Computed values

DFT (r2SCAN) gives triclinic CoCrF6 [P-1] (start: r²SCAN) a band gap of the r2SCAN run from which G0W0 starts of 0.42 eV.
DFT (r2SCAN) gives trigonal MgMnP2O6 [P312] (start: r²SCAN) a band gap of the r2SCAN run from which G0W0 starts of 3.55 eV.
DFT (r2SCAN) predicts that triclinic MnNbO3 [P-1] (start: r²SCAN) has a band gap of the r2SCAN run from which G0W0 starts of 0.81 eV.